First-principles data

r2SCAN+rVV10 predicts that Y6CoI10 in P-1 has a mean Bader charge (Y) of 1.68 e, a mean Bader charge (Co) of -2.89 e and a mean Bader charge (I) of -0.72 e.

DFT (r2SCAN) gives Sc2MgZr5 in Amm2 a volume of 23 Å³ per atom.

DFT (r2SCAN) gives Ag3BS4 in Pmn2_1 a mean Bader charge (Ag) of 0.49 e, a mean Bader charge (B) of 1.67 e and a mean Bader charge (S) of -0.78 e.

DFT (r2SCAN) predicts that Fe2RhPt in P4/mmm has a mean Bader charge (Fe) of 0.75 e, a mean Bader charge (Rh) of -0.51 e and a mean Bader charge (Pt) of -1.00 e.

DFT (r2SCAN) gives Bi2MgAlO6 in P2_1/c a volume of 11 Å³ per atom.

DFT (r2SCAN) gives Y5Ru4Cu in P4/mmm (remark: metallic, and in good metals electrons carry most of the heat) a bulk over shear modulus of 2.33, a longitudinal sound speed of 4.64 km/s, a transverse sound speed of 2.43 km/s, a mean sound speed of 2.71 km/s, a Debye temperature of 299 K and a minimum lattice thermal conductivity of 0.72 W/(m K).

DFT (r2SCAN) gives Hf4AgIn5 in P4/mmm a wavelength (dip in reflectance) of 490 nm and a reflectance (dip in reflectance) of 49 %.

DFT (r2SCAN) gives Zr6CuGa2 in P-62m an absorption of a small sphere in water (400 to 700 nm) of 17 μm²/μm³ and an absorption of a small sphere in water (700 to 1350 nm) of 5.3 μm²/μm³.

DFT (r2SCAN) predicts that Mg3Sb in I4/mmm has a resistivity times mean free path along worst axis of 17.0 ×10⁻¹⁶ Ω m².

r2SCAN+rVV10 shifted to the HSE06 gap predicts that Sr(OH)I·4H2O in P-1 has a refractive index at long wavelengths of 1.67, an electronic permittivity of 2.79, a refractive index at 589 nm of 1.70, a birefringence at long wavelengths of 0.020, a birefringence at 589 nm of 0.022 and a Abbe number of 36.

r2SCAN+rVV10 gives C6H4Cl2N2Ni in Pnma (remark: elastically unstable) an elastic constant (C44) of -1.6 GPa, an elastic constant (C55) of 6.3 GPa and an elastic constant (C66) of 0.4 GPa.

DFT (r2SCAN) predicts that ZrPtZn in Cmcm has a colour CIELAB (L*) of 76, a colour CIELAB (a*) of 3, a colour CIELAB (b*) of 5 and a colour CIELAB (C*) of 6.